{"formula": "the reaction CH3CH(CH)CH3* → CH3CH(C)CH3* + H* on Al-terminated γ-TiAl(110)", "xc": "r2SCAN+rVV10//rev-vdW-DF2", "remark": "the same calculation in rev-vdW-DF2 missed its lab check; the slab's lower magnetic state isn't used", "transition-state energy relative to the adsorbed reactant [eV]": 0.41}
{"formula": "non-crystalline SiO2 with 4.1 surface OH groups per square nanometer", "case": "bis(2,4-dimethylpentadienyl)ruthenium adsorbed on a full inhibitor layer of (dimethylamino)trimethylsilane (bound by SiMe3(NMe2) + H* → SiC3H9* + C2H7N; 2.8 per nm²), 1.45 nm² cell", "xc": "ωB97M-V//r2SCAN+rVV10", "remark": "not checked against measurements; one patch of a glass that a learned potential made; the slab has a lower form", "molecular ΔE_ads (negative for binding) [eV]": -0.71}
{"formula": "pristine W(110)", "case": "reaction MoCl5 → MoCl4* + Cl* at a full inhibitor layer of 1,3-diisopropylimidazol-2-ylidene (bound by IiPr → C9H15N2* + ½ H2; 1.3 per nm²), 1.48 nm² cell", "xc": "r2SCAN+rVV10", "remark": "not checked against measurements; an unconfirmed saddle; the inhibitors move aside, over an unknown barrier", "ΔE‡ relative to the separated reactants [eV]": -6.02, "energy barrier with respect to the adsorbed state [eV]": 0.10, "change in transition-state energy on inhibition, inhibited minus uninhibited, most favourable site on each surface [eV]": 0.74}
{"formula": "Hf(NEtMe)4 adsorbed on TiN(111), with a full layer of O in the places of the next N, and H on one O in three", "case": "coverage 0.62 per nm², reacted: HfC12H35N4 (with H3 from the surface, on O)", "xc": "vdW-DF2", "remark": "not checked against measurements; an idealized termination; other products may be lower", "energy of reactive adsorption from the gas phase, negative for exothermic adsorption [eV]": -2.46}
{"formula": "IrF adsorbed on Ir(111) precovered with 7.8 O per nm²", "case": "1.03 nm² cell", "xc": "optB88-vdW//rev-vdW-DF2", "remark": "the same calculation in rev-vdW-DF2 missed its lab check on clean surfaces", "formation energy referenced to solid Ir and gas-phase HF and H2 [eV]": 1.53, "adsorption energy difference from the bare surface (positive if weaker) [eV]": 0.96}
{"formula": "single Cs atom on freestanding pristine monolayer ZrS2 in the 1T phase", "xc": "HSE06+rVV10 on r2SCAN+rVV10 geometries", "remark": "the same calculation in r2SCAN+rVV10 missed its lab check; may not be converged", "transition-state energy for penetration relative to the free atom [eV]": 4.74}
{"formula": "bare Pt(111)", "case": "reaction Hf(NMe2)4 → C8H23HfN4* + H* (by C-H scission; Hf(NMe2)4 = tetrakis(dimethylamido)hafnium) at a full inhibitor layer of bis(dimethylamino)dimethylsilane (bound by SiMe2(NMe2)2 → SiC6H17N2* + ½ H2; 1.2 per nm²), less one molecule per cell,, 1.67 nm² cell", "xc": "r2SCAN+rVV10", "remark": "not checked against measurements", "ΔE‡ relative to the separated reactants [eV]": -2.48, "energy barrier with respect to the adsorbed state [eV]": 0.99, "change in transition-state energy on inhibition, inhibited minus uninhibited, most favourable site on each surface [eV]": 1.05, "ΔE_rxn (separated reactants → adsorbed products) [eV]": -3.60}
{"formula": "β-Si3N4(0001) surface terminated with 6.0 NH2 and 6.0 NH per nm²", "case": "band of the C-O stretch of CO bonded to Mo (the lower in wavenumber of 2 such; 4 modes per cell) at the reacting site after the step Mo(CO)6 → Mo(CO)5* + CO, 1.5 nm² cell", "xc": "r2SCAN+rVV10", "remark": "the product may have lower forms", "average length of the bonds undergoing the stretching vibration [Å]": 1.152, "Cartesian interatomic force constant along the bond [eV/Å²]": 99.2}
{"formula": "CH2CHCH* + O* -> CHCHCH* + OH* on Ni (111)", "xc": "optB88-vdW//rev-vdW-DF2", "remark": "not checked against measurements", "energy change of the surface reaction, each species adsorbed on its own [eV]": 0.08}
{"formula": "CsGa7", "sg": "R-3m", "case": "r2SCAN structure", "xc": "PBEsol", "ballistic conductance per unit area across the (0001) plane [×10¹⁵ S/m²]": 0.0693, "ballistic conductance per unit area across the (10-10) plane [×10¹⁵ S/m²]": 0.203, "ballistic conductance per unit area across the (11-20) plane [×10¹⁵ S/m²]": 0.204, "ballistic conductance per unit area across the (10-11) plane [×10¹⁵ S/m²]": 0.200}
{"formula": "anatase (TiO2)", "case": "interstitial tungsten", "xc": "r2SCAN with HSE06 band edges", "remark": "a lower state may be missing; an unsure finite-size correction; a charge may not be stable", "0–0 transition energy for hole capture starting from charge state +5 [eV]": 2.49, "relaxation energy E_rel (hole capture, initial charge +5) [eV]": 1.22, "average phonon energy for hole capture in charge state +5 [meV]": 59, "crossing-point barrier for nonradiative multiphonon hole capture by the center in charge state +5 [eV]": 0.33, "PL band width W(300 K) for hole capture by the +5 state [eV]": 0.70}
{"formula": "Ti(N(CH3)2)2Cl2 adsorbed on Si-terminated C54-TiSi2(111)", "xc": "rev-vdW-DF2", "adsorption zero-point energy difference, adsorbed minus free state [eV]": 0.11, "q_Bader(ads) [e]": -0.98, "work function change upon adsorption at one adsorbate per 1.36 nm² [eV]": -0.29, "largest harmonic frequency of the adsorbed species [cm-1]": 3043}
{"formula": "isolated slab with 6 metal-atom layers built from bulk antipolar Pbca HfO2 in the (001) orientation", "case": "indexed on a 10.0 × 5.2 × 5.0 Å cell, with 2 H2O taken up on each face per 52 Å² cell", "xc": "r2SCAN+rVV10", "remark": "not checked against measurements; sensitive to the arrangement of H", "average bond length of 3-fold coordinated O at the surface with the lower vacuum level [Å]": 2.08, "Bader charge averaged over O sites bound to 3 cations on the face of lower vacuum level [e]": -1.28, "average bond length of 4-fold coordinated O at the surface with the lower vacuum level [Å]": 2.20, "Bader charge averaged over O sites bound to 4 cations on the face of lower vacuum level [e]": -1.35, "⟨d(OH–cation)⟩ for OH bound to 1 cation (lower-vacuum-level surface) [Å]": 1.97, "⟨q_Bader⟩ for OH coordinated by 1 cation on the lower-E_vac surface [e]": -0.65}
{"formula": "clean Si(001)-2x1", "case": "reaction SiH4(g) → SiH3* + H* (dissociative adsorption) at facing atoms of two dimer rows (bare Si and bare Si), 2.36 nm² cell", "xc": "transition-state theory on r2SCAN+rVV10", "remark": "this method missed its lab check on barriers; a state with two lone dangling bonds may have a lower, spin-polarized form", "log10(rate/s⁻¹) per free site from the gas at 1 Torr, 600 °C": 4.5, "log10(rate/s⁻¹) per free site from the gas at 1 Torr, 800 °C": 4.2, "log10(rate/s⁻¹) per free site from the gas at 1 Torr, 1000 °C": 4.0}
{"formula": "gas-phase reaction Mo(NtBu)2(OtBu)2 → Mo(NtBu)2(OtBu) + OtBu", "xc": "a collision-limit estimate on r2SCAN-D4//PBE0-D3(BJ)", "remark": "not checked against measurements", "log10(k∞,max/s⁻¹) at 200 °C": -21.2, "log10(k∞,max/s⁻¹) at 300 °C": -13.7, "log10(k∞,max/s⁻¹) at 400 °C": -8.4}
{"formula": "wurtzite BeO", "case": "phosphorus replacing oxygen, charge -1, no free-carrier scattering, 1e20 defects/cm³, averaged over directions", "xc": "HSE06 (partly with r2SCAN force constants) + T-matrix and Boltzmann transport", "remark": "the same calculation in r2SCAN missed its lab check on dopants that give free carriers; the defect's scattering is probably a little low; the change in the bonds probably reaches beyond the atoms calculated", "thermal conductivity (lattice part, 200 K) [W/(m·K)]": 281, "thermal conductivity (lattice part, 400 K) [W/(m·K)]": 145, "thermal conductivity (lattice part, 600 K) [W/(m·K)]": 103}